polar orthorhombic (Pca21) Hf0.5Zr0.5O2 with Al on 12.5% of the cation sites and Nb on 12.5% of the cation sites, stress-free, one quasi-random Hf12Zr12Al4Nb4O64 cell; r2SCAN+rVV10; mean Bader charge on Al atoms 2.60 e; mean Bader charge on Hf atoms 2.73 e; mean Bader charge on Zr atoms 2.69 e; mean Bader charge on Nb atoms 2.87 e; mean Bader charge on O atoms -1.36 e
CN adlayer on the Si-terminated Mo₃Si (110) facet, cell cross-section 1.35 nm^2; optB88-vdW//rev-vdW-DF2 (remark: not checked against measurements; lies above a mixture of thinner and denser layers in rev-vdW-DF2); integral formation energy per adsorbate at 3.0 nm⁻² coverage, vs. CH₄(g), NH₃(g) and H₂(g) 2.44 eV
zinc blende GaN with Mg on 33.3% of the cation sites and Ta on 16.7% of the cation sites, stress-free, one quasi-random Ga24Mg16Ta8N48 cell; PBEsol (remark: not checked against measurements); relative energy with respect to the wurtzite phase 55.9 meV per formula unit
loss of one H atom from adsorbed Si₂H₆ to the Mo(110) surface, leaving SiH₃SiH₂* and H*, at an oxygen precoverage of 10.7 atoms per nm², cell cross-section 1.12 nm^2; rev-vdW-DF2 (remark: not checked against measurements; the layer rearranges into a higher form than its reference, and a lower one may exist; an adsorbate has partly split; an adsorbed state may be short-lived; it may split as it lands; the layer rearranges into a lower form than its reference; the layer has a lower arrangement that the search missed); energy change of the surface reaction, each species adsorbed on its own -1.07 eV
amorphous In2O3, O atom (bonded to 3 In; 3.25 Å from the defect) at an O vacancy (charge +2; the missing O was bonded to 3 In; nearest metals In at 2.1 Å, In at 2.1 Å, In at 2.3 Å, In at 3.5 Å and In at 3.6 Å); HSE06 on r2SCAN geometries (remark: such values missed their lab check; a learned potential made the glass; includes a lasting rearrangement of the glass); C_Q(¹⁷O) 5.80 MHz
reaction in which aqueous peracetic acid oxidizes the germanium–hydrogen bond of the GeH(SiH₃)F-H cluster model for SiGe, 3 additional explicit water molecules, 1 M etchant, stepwise oxidation; ωB97M-V/SMD//B3LYP-D4 (remark: this method missed its lab check; probably too high, as this functional overestimates saddles with a long O-O bond); electronic energy of the second transition state relative to the separated reactants (Ge-O forms, H-O forms, Ge-H breaks and O-O breaks) 84.8 kJ/mol
gas-phase reaction CuCl(SMe2) → CuCl + Me2S; a collision-limit estimate on CCSD(T)//PBE0-D3(BJ) (remark: not checked against measurements); upper-bound log10 k(p→∞) at 200 °C, with k in s⁻¹ -2.9; upper-bound log10 k(p→∞) at 300 °C, with k in s⁻¹ 0.6; upper-bound log10 k(p→∞) at 400 °C, with k in s⁻¹ 3.0
an adlayer of atomic H on Si-terminated NiSi2(111), 1.15 nm² cell; r2SCAN+rVV10//rev-vdW-DF2 (remark: not checked against measurements; the surface itself rearranges); mean reaction energy per adsorbate for forming the adlayer from H₂(g), at 15.6 nm⁻² -0.12 eV; mean reaction energy per adsorbate for forming the adlayer from H₂(g), at 18.2 nm⁻² -0.07 eV; mean reaction energy per adsorbate for forming the adlayer from H₂(g), at 23.4 nm⁻² 0.04 eV
β-trisilicon tetranitride, phosphorus replacing nitrogen, charge +1, spin 1/2, on the N site with 3 Si at a mean 1.73 Å, about C3h symmetry, nucleus: N with 3 Si at 1.73 Å, 5.77 Å from the atom with the most spin, mean of 2 alike; HSE06 (remark: this charge is never the stable one); isotropic hyperfine parameter A_iso of ¹⁴N 0.52 MHz; nitrogen-14 anisotropic hyperfine parameter (A∥ − a)/2 0.33 MHz; quadrupolar coupling constant C_Q for nitrogen-14 -2.22 MHz; quadrupolar asymmetry parameter η_Q 0.00; Voronoi spin population of the atom 0.006 electrons; integrated p spin density inside the atomic PAW sphere 0.004 electrons
hexagonal lanthanum(III) oxide, indium interstitial defect, minimum-energy geometry along the jump path; PBEsol (remark: a rival form or path lies close; not checked against measurements); lowest principal value of the elastic dipole tensor for q = +1, E_F = E_VBM (positive = expansive) 13.0 eV; middle eigenvalue of the elastic dipole tensor, charge state +1, E_F at the valence band maximum (positive for lattice expansion) 19.0 eV; largest principal elastic dipole component, q = +1, Fermi level referenced to and set at the VBM (positive sign for lattice dilation) 19.7 eV
Be–Sb pair (neutral atoms, isolated), lowest electronic state found, head-on collision, vs. center-of-mass energy; scalar-relativistic LDA (remark: not checked against measurements); r_min at 1000 eV 0.3711 Å; r_min at 3000 eV 0.2315 Å
the reactant complex of the gas-phase reaction HfCp2Cl2 + SiH(OSiH3)3 → Hf(Si(OSiH3)3)CpCl2 + CpH, singlet; second reactant: a molecular model of a hydride; surface modeled: silica; PBE0-D3(BJ)//ωB97X-D3(BJ) (remark: not checked against measurements); enthalpy change from the free reactants at 298 K -27.8 kJ/mol
CCCCC adsorbed on Ni/Si-terminated NiSi(111); r2SCAN+rVV10//rev-vdW-DF2 (remark: the same calculation in rev-vdW-DF2 missed its lab check; the surface itself rearranges); formation energy (reference species: CH₄(g), H₂(g)) 10.19 eV
wz-GaN with a cation-site Er concentration of 41.7%, σ = 0, Ga₂₈Er₂₀N₄₈ SQS (one configuration), homogeneous P reversal, wurtzite → h-BN-like → inverted wurtzite; PBEsol (remark: not checked against measurements); polarisation switching barrier 166.3 meV per formula unit; energy difference between the reversed and initial states at fixed dopant positions -6.6 meV per formula unit; P_s along c (ΔP/2) 102.9 μC/cm2
reduced-density amorphous InGaZnO₄ (ρ = 5.24 g cm⁻³), In atom (bonded to 5 O at 2.04 to 2.31 Å), no defects, quench #4; HSE06 on r2SCAN geometries (remark: such values missed their lab check, which had only other elements; a learned potential made the glass); ¹¹⁵In quadrupole coupling C_Q (eQV_zz/h) -398 MHz
AlN(0001) with θ(NH₂) = 0.75 and θ(NH₃) = 0.25 per top-layer Al atom, bis(tert-butylimido)bis(dimethylamido)molybdenum adsorbed, simulation cell cross-section 1.00 nm²; r2SCAN+rVV10 (remark: crowded by its periodic images; the polar slab has an unscreened field); shortest H–H distance between the molecule and the surface 2.16 Å; net charge of the adsorbed molecule by Bader charge analysis -0.01 e
Al substituting for one Ru atom 3.9 Å beneath the stepped Ru(101̄5) surface; rev-vdW-DF2 (remark: this method missed its lab check on pure metals); energy to replace one ruthenium atom with aluminum using the elemental solids as reservoirs -0.71 eV
otherwise H-terminated Si(110), reaction BH2* + H* → BH* + H2(g) (elimination from an adsorbed fragment; the group's H leaves with the other site's H, and its B atom bonds to that site) at two bonded surface atoms (Si-BH2 and Si-H), slab area 1.25 nm² per cell; transition-state theory on RPBE//r2SCAN+rVV10 (remark: not checked against measurements; an unconfirmed saddle); log₁₀ k at 400 °C (barrier crossing, k in s⁻¹) 0.8; log₁₀ k at 600 °C (barrier crossing, k in s⁻¹) 4.0; log₁₀ k at 800 °C (barrier crossing, k in s⁻¹) 6.0; log₁₀ k at 1000 °C (barrier crossing, k in s⁻¹) 7.3
the gas-phase dissociative ionization e⁻ + RuBr2(CO)3 → RuBr(CO)3 + Br⁺ + 2 e⁻; PBE0-D3(BJ)//ωB97X-D3(BJ) (remark: not checked against measurements); thermodynamic threshold energy at 0 K 14.27 eV
NiAl (nickel monoaluminide) [Pm3̄m, No. 221], self-supporting film (orientation (100), thickness 0.72 nm), 5 atomic layers, Al-terminated on both sides, ordered N adlayer of 6.1 atoms/nm² on the top surface; PBEsol on rescaled r2SCAN geometries; DOS(E_F) normalised by the number of atoms in the conductor 0.599 states/(eV atom)
gaseous V(SH)3, name: tris(sulfanyl)vanadium; r2SCAN-D4//ωB97X-D3(BJ) (remark: the singlet is spin-contaminated, so the true gap is probably about twice this); singlet–triplet electronic energy gap (E_S − E_T) 0.42 eV
zinc-blende Ge₀.₅Si₀.₅, fluorine replacing germanium; r2SCAN with HSE06 band edges; donor level (+/0) above E_v 0.19 eV; donor level (+/0) below E_c 0.91 eV; acceptor level (0/-) above E_v 0.59 eV; acceptor level (0/-) below E_c 0.51 eV
gaseous VI⁻, quartet, anion of: vanadium monoiodide; PBE0-D3(BJ)//ωB97X-D3(BJ) (remark: a ground state's spin is unsure); sextet–quartet electronic energy gap, E(sextet) − E(quartet) -0.12 eV
N_Mo defect at a depth of 4.6 Å in Mo/Si-terminated tetragonal MoSi₂(110), optimized geometry has N off its nominal site; rev-vdW-DF2; height of the nitrogen atom over the uppermost atoms of the pristine surface -4.82 Å; deviation of the nitrogen atom from the regular lattice position 1.25 Å; nearest N–Si separation 1.76 Å; AIM atomic charge q_N -2.29 e; max. host atom displacement 0.40 Å